{"compound": "beta-CSi", "system": "Cd_C center, charge state +4, free-carrier scattering neglected, defect concentration 1 × 10²⁰ cm⁻³", "method": "r2SCAN + T-matrix and Boltzmann transport", "remark": "this method missed its lab check on dopants that give free carriers", "κ_lat at room temperature with the defects modeled as pure mass disorder [W/(m·K)]": 199}